Task: estimate the r2SCAN+rVV10//rev-vdW-DF2 result for the surface reaction CH3NH_ads → CH2NH_ads + H_ads on TiN(100), N/Ti termination (remark: the same calculation in rev-vdW-DF2 missed its lab check; the top lies below the separated reactants or products).
Answer: activation barrier from the adsorbed reactant 1.07 eV

Task: estimate the r2SCAN+rVV10//rev-vdW-DF2 result for the surface reaction CH2CH_ads → CH2C_ads + H_ads on NiAl(110), Al/Ni termination (remark: the same calculation in rev-vdW-DF2 missed its lab check).
Answer: activation barrier from the adsorbed reactant 0.50 eV

Task: estimate the optB88-vdW//rev-vdW-DF2 result for the elementary step cyclo[C(CH2CH3)CH2CH2CH2CH2]* → cyclo[C(CH2CH3)CH2CH2CH2CH]* + H* on the Ru(10-11) surface (remark: the same calculation in rev-vdW-DF2 missed its lab check).
Answer: activation barrier from the adsorbed reactant 0.05 eV

Task: estimate the rev-vdW-DF2 result for the reaction Al(MeCp)I* → AlI* + (MeCp)* on Al/Sc-terminated Al3Sc(111) (remark: this method missed its lab check; an adsorbate has partly split).
Answer: activation barrier from the adsorbed reactant 0.25 eV

Q: What does r2SCAN+rVV10//rev-vdW-DF2 give for Ta(NH3)F2* dissociation to Ta(NH3)F* + F* over ε-TaN(10-11) with N termination (remark: the same calculation in rev-vdW-DF2 missed its lab check)?
A: The activation barrier from the adsorbed reactant is 0.97 eV.

Q: What does RPBE//rev-vdW-DF2 give for H transfer from adsorbed N2H4 to the surface, leaving adsorbed NH2NH, on Ir(111) already bearing 1.9 MeCp ligands per square nanometer (1.61 nm² cell)?
A: The activation barrier from the adsorbed reactant is 0.84 eV and the reverse activation barrier from the separately adsorbed products is 0.77 eV.

Task: estimate the rev-vdW-DF2 result for CH3N(C)CH2(ads) → CH3N(C)CH(ads) + H(ads) on the W(110) surface (remark: this method missed its lab check).
Answer: activation barrier from the adsorbed reactant 0.45 eV

Q: What does r2SCAN+rVV10//rev-vdW-DF2 give for CH3CH2C(O)CCCHCHCH(ads) → CH3CH2C(O)CCCHCHC(ads) + H(ads) on the Mo(321) surface (remark: the same calculation in rev-vdW-DF2 missed its lab check)?
A: The activation barrier from the adsorbed reactant is 0.55 eV.

Task: estimate the r2SCAN+rVV10//rev-vdW-DF2 result for H atom transfer from adsorbed CH3NH to the Si-terminated Mo3Si(110) surface, leaving CH3N* (remark: the same calculation in rev-vdW-DF2 missed its lab check).
Answer: activation barrier from the adsorbed reactant 1.46 eV

Task: estimate the optB88-vdW//rev-vdW-DF2 result for H atom transfer from adsorbed CH2N to the Si-terminated Mo5Si3(110) surface, leaving HCN* (remark: the same calculation in rev-vdW-DF2 missed its lab check; the barrier may be too low, as DFT didn't follow the whole path).
Answer: activation barrier from the adsorbed reactant 1.18 eV

Q: What does rev-vdW-DF2 give for the reaction SiH2(CH3)2* → SiH2CH3* + CH3* on Co(0001) (remark: this method missed its lab check; the path may rise further; it probably has a faster way to split; only an estimate, as no saddle converged; further bonds break past the saddle)?
A: The activation barrier from the adsorbed reactant is 0.08 eV and the energy of the transition state relative to the gas-phase reactant is -0.22 eV.

Task: estimate the r2SCAN+rVV10//rev-vdW-DF2 result for the reaction CHCHCHCHCHC* → CHCCHCHCHC* + H* on Ru/Si-terminated CsCl-type RuSi(110) (remark: the same calculation in rev-vdW-DF2 missed its lab check; the barrier may be too low, as DFT didn't follow the whole path).
Answer: activation barrier from the adsorbed reactant 1.02 eV

Q: What does optB88-vdW//rev-vdW-DF2 give for CH3CH(CH)CH3* dissociation to CH3CH(C)CH3* + H* on the (110) face of the γ phase of TiAl, Al-terminated (remark: the same calculation in rev-vdW-DF2 missed its lab check)?
A: The activation barrier from the adsorbed reactant is 0.41 eV.

Task: estimate the optB88-vdW//rev-vdW-DF2 result for CH3C(CH2)NH2* dissociation to CH2C(CH2)NH2* + H* on Ni-terminated δ-Ni2Si(100) (cell axes ordered b < a < c) (remark: the same calculation in rev-vdW-DF2 missed its lab check).
Answer: activation barrier from the adsorbed reactant 1.00 eV and energy of the transition state relative to the gas-phase reactant -0.86 eV

Task: estimate the rev-vdW-DF2 result for Ir(CH2CHCH2)(CO) dissociation into Ir(CO) and CH2CHCH2 on the Si-terminated (011) surface of IrSi (lattice axes b < a < c) (remark: this method missed its lab check).
Answer: activation barrier from the adsorbed reactant 0.45 eV

Task: estimate the optB88-vdW//rev-vdW-DF2 result for the reaction MoBr2* → MoBr* + Br* on Si-terminated tetragonal MoSi2(112) (remark: the same calculation in rev-vdW-DF2 missed its lab check).
Answer: activation barrier from the adsorbed reactant 0.51 eV

Q: What does RPBE//rev-vdW-DF2 give for the reaction Rh(acac)3* → Rh(CH3C(O)CHC(CH2)O)(acac)2* + H* on Rh(111) precovered with 5.7 CO per nm² (1.57 nm² cell, acac: acetylacetonate) (remark: the reactant is unbound in this method, so this means little)?
A: The activation barrier from the adsorbed reactant is 0.42 eV.

Q: What does rev-vdW-DF2 give for the reaction CH3CH2C* → CH3CHC* + H* on Si-terminated C49-TiSi2(021) (axes a < c < b) (remark: this method missed its lab check)?
A: The activation barrier from the adsorbed reactant is 1.03 eV.

Q: What does rev-vdW-DF2 give for CH2C(N)CH2O(ads) → CH2C(CH2)N(ads) + O(ads) on the Cu(111) surface (remark: this method missed its lab check)?
A: The activation barrier from the adsorbed reactant is 1.14 eV.

Task: estimate the RPBE//rev-vdW-DF2 result for CH3C(CH)NCCH3* → CH3C(CH)N* + CH3C* on Si-terminated CoSi2(111).
Answer: activation barrier from the adsorbed reactant 0.84 eV

Task: estimate the r2SCAN+rVV10//rev-vdW-DF2 result for bond scission in SiHN(CH3)2* yielding SiN(CH3)2* + H* on Si-terminated HfSi(210) (axes chosen so that b < c < a) (remark: the same calculation in rev-vdW-DF2 missed its lab check).
Answer: activation barrier from the adsorbed reactant 0.68 eV

Q: What does optB88-vdW//rev-vdW-DF2 give for the dissociation of adsorbed OH into adsorbed H and O on Al/Co-terminated CoAl(110) (remark: the same calculation in rev-vdW-DF2 missed its lab check)?
A: The activation barrier from the adsorbed reactant is 0.80 eV.

Q: What does r2SCAN+rVV10//rev-vdW-DF2 give for the reaction Ni(dmap)2* → Ni(CH3N(CH3)CHCH(CH3)O)(dmap)* + H* on Si-terminated NiSi2(111) (dmap: 1-dimethylamino-2-propoxide) (remark: the same calculation in rev-vdW-DF2 missed its lab check)?
A: The activation barrier from the adsorbed reactant is 2.17 eV and the energy of the transition state relative to the gas-phase reactant is 0.45 eV.

Task: estimate the RPBE//rev-vdW-DF2 result for the elementary step MoO(NH)(OH)Cl2* → Mo(NH)(OH)Cl2* + O* on β-Mo2N(001) (Mo/N termination).
Answer: activation barrier from the adsorbed reactant 1.32 eV